FeCo2B [Pnma], (210) surface | r2SCAN | workfunction 4.4 eV
Cu15CdGa4(115) [P4/mmm] | r2SCAN | γ_surf 1.2 J m-2
SrAs2O6 [P-31m], (10-11) surface | r2SCAN | E_vac − E_VBM 7.2 eV
Fe5Sn [Cmmm] | r2SCAN | ρ 8.36 g/cm3 | formation energy ΔE_cp relative to the most competing phases 54 meV per atom | cohesive energy E_c 4.38 eV atom⁻¹ | DOS at the Fermi level 0.68 per eV per atom
TmZr5 [P-62m], (11-21) surface | r2SCAN | γ_surf 1.6 J m-2
Pr2CuS [Cmcm] | HSE06 (remark: 4f levels left out) | calculated band gap 0.0 eV
HfPtZn(011) [Cmcm] | r2SCAN | workfunction 4.0 eV
CaZn3O4(11-1) [Cm] | r2SCAN | γ_surf 0.8 J m-2